LAK on r2SCAN geometries gives an O atom (bonded to 3 Ga; 2.68 Å from the defect) (the lower in coupling of 2 such) at an O vacancy holding one H (charge -1; as H on metal; the missing O was bonded to 3 Ga; nearest metals Ga at 1.1 Å, Ga at 1.6 Å, Ga at 2.5 Å, Ga at 3.1 Å and Ga at 3.4 Å) in amorphous Ga2O3 (remark: such values missed their lab check; a learned potential made the glass; metals trap two of the electrons, and in HSE06 such forms are almost never as stable as charge +1) a ¹⁷O quadrupolar coupling constant C_Q of -5.89 MHz. r2SCAN+rVV10 gives HF on GaN(0001) with F:top-Ga = 3:4 (adsorbed without dissociation, 0.95/nm²) (remark: partly dissociated, with a bond stretched by over 18%; the slab has an unscreened polarization field; a bond of the surface opens) a shortest F_ads–Ga_surf bond distance of 1.89 Å, a shortest H_ads–F_surf bond distance of 1.17 Å, a shortest H-bond donated by the adsorbate (F–H···F, H···acceptor distance) of 1.17 Å and a largest change in fluorine-hydrogen bond length on adsorption of 0.210 Å. BEEF-vdW on rescaled rev-vdW-DF2 geometries predicts that the Al₃Sc(111) slab with one C atom substituted at the Sc site 4.9 Å below its Al/Sc-terminated surface (optimized geometry has C off its nominal site) (remark: the same calculation in rev-vdW-DF2 missed its lab check on pure metals) has a substitution energy of C for Sc (C referenced to gas-phase CH₄ minus 2 H₂, Sc to solid Sc) of 4.75 eV. harmonic transition-state theory on optB88-vdW//rev-vdW-DF2 predicts that the reaction TaBr4* → TaBr3* + Br* on Si-terminated TaSi2(10-12) (remark: the same calculation in rev-vdW-DF2 missed its lab check on barriers) has a log10(k_f/s⁻¹) at 200 °C of 12.2, a log10(k_f/s⁻¹) at 300 °C of 12.2 and a log10(k_f/s⁻¹) at 400 °C of 12.2. ωB97X-D3(BJ) predicts that gaseous SiHBr3⁻ (doublet, anion of: tribromosilane) has a largest bromine–silicon–hydrogen bond angle of 102 degrees. ωB97M-V//ωB97X-D3(BJ) predicts that cleavage of the WF–H bond in gas-phase WHF (remark: not checked against measurements) has a BDE at 0 K of 3.13 eV. r2SCAN+rVV10 gives a freestanding Hf₀.₅Zr₀.₅O₂ membrane with (011) faces and 12 cation layers, derived from the polar oIII polymorph (Pca2_1) (polar direction c, Hf/Zr/Hf/Zr plane sequence, per 37 Å² cell the positive face gains 1 F⁻ and the negative face has as many O replaced with F) (remark: not checked against measurements) a percent change in the distance between cation planes 7 and 8 with respect to the bulk (counting from the positively polarized surface) of -0.4 %, a percent change in the distance between cation planes 8 and 9 with respect to the bulk (counting from the positively polarized surface) of 0.8 %, a percent change in the distance between cation planes 9 and 10 with respect to the bulk (counting from the positively polarized surface) of -1.2 %, a percent change in the distance between cation planes 10 and 11 with respect to the bulk (counting from the positively polarized surface) of 4.2 % and a percent change in the distance between cation planes 11 and 12 with respect to the bulk (counting from the positively polarized surface) of -9.4 %. scalar-relativistic PBE0 predicts that an isolated system of one neutral yttrium atom and one neutral bismuth atom (lowest state identified, atoms colliding head-on, vs. initial relative kinetic energy) (remark: not checked against measurements) has a minimum approach distance at an energy of 300 eV of 0.998 Å, a minimum approach distance at an energy of 1000 eV of 0.741 Å and a minimum approach distance at an energy of 3000 eV of 0.537 Å. RPBE//rev-vdW-DF2 predicts that the reaction Ru(CH3C(CH)CHC(CH2)CH3)(dmpd)* → Ru(dmpd)* + CH3C(CH)CHC(CH2)CH3* on Ru(10-15) (dmpd: 2,4-dimethylpentadienyl) (remark: the barrier may be far too high, as the path may not begin at the reactant's lowest pose) has a barrier height from the adsorbed reactant to the transition state of 0.80 eV. detailed balance with unit sticking on rev-vdW-DF2 gives the Al(N(CH₃)₂)2[CH3C(NCH3)2] surface species on the Al/Co-terminated (110) facet of CoAl (Me-amd: N,N'-dimethylacetamidinate) (remark: this method missed its lab check on binding energies) a log₁₀ of the desorption rate coefficient in s⁻¹ at 200 °C of -0.5, a log₁₀ of the desorption rate coefficient in s⁻¹ at 300 °C of 3.4 and a log₁₀ of the desorption rate coefficient in s⁻¹ at 400 °C of 6.2. rev-vdW-DF2//r2SCAN+rVV10 predicts that trimethylaluminium adsorbed on a full inhibitor layer of bis(dimethylamino)dimethylsilane (bound by SiMe2(NMe2)2 + H* → SiC4H12N* + C2H7N; 2.1 per nm²), less one molecule per cell, on OH-terminated amorphous SiO₂ (4.1 OH nm⁻²) (in-plane cell area 1.45 nm²) (remark: not checked against measurements; one patch of a glass that a learned potential made; the reference layer relaxed to a lower form; the slab has a lower form) has an E_ads of the molecule (negative = bound) of -1.01 eV. r²SCAN gives La-doped wurtzite AlN with La on 33.3% of cation sites ((0001) thin film under -3% biaxial strain, one quasirandom Al₃₂La₁₆N₄₈ supercell) (remark: the same calculation in r2SCAN+rVV10 missed its lab check; functionals disagree widely) a k_t² of 0.0 %. PBEsol ΔSCF on HSE06 geometries gives the mean line of the regular N atoms inside the amorphous Si3N4 in a stack of amorphous Al2O3 on amorphous Si3N4 (remark: one small model of the interface) a N 1s core-electron binding energy (CEBE) relative to E_v of amorphous Si₃N₄, after one-point calibration to experiment of 396.90 eV. r2SCAN+rVV10//rev-vdW-DF2 gives SiH2N(CH3)2 adsorbed on Co/Si-terminated CoSi(100) (remark: the same calculation in rev-vdW-DF2 missed its lab check; the slab's lower magnetic state isn't used) an E_form using CH₄, NH₃, SiH₄ and H₂ gases as references of -0.58 eV. B2GP-PLYP-D3(BJ)//ωB97X-D3(BJ) gives the gas-phase dissociative electron attachment e⁻ + BH2(OEt) → BH2⁻ + OEt (remark: not checked against measurements; a ground state's spin is unsure; a structure keeps a stray imaginary mode) a 0 K thermochemical threshold energy of 5.81 eV. HISS predicts that an interstitial H₂ molecule in amorphous In-Ga-Zn oxide (In:Ga:Zn = 1:1:4) (average over void-adjacent sites, E_F = E_C, referenced to gas-phase H₂) (remark: a learned potential made the glass; not checked against measurements) has a defect formation energy (DFE) for q = 0, H₂ in molecular form of 0.16 eV.